{"compound": "InTi3N", "space_group": "C2/m, monoclinic", "system": "(100) surface, 13.3-Å-thick slab", "method": "hybrid DFT (HSE06)", "calculated band gap [eV]": 0.00}